First-principles data

| crystal | system | method | eQV_zz/h at the ⁷⁵As nucleus [MHz] | site spin magnetisation (Voronoi-cell integration) [electrons] |
|---|---|---|---|---|
| As1 Ga1 | tungsten interstitial defect (W_i), charge +2, spin 1, about C3v symmetry, nucleus: As with 4 Ga at 2.50 to 2.53 Å and 1 W at 2.78 Å, 2.78 Å from the atom with the most spin, mean of 3 alike | r2SCAN on HSE06 geometries | 29.1 | 0.084 |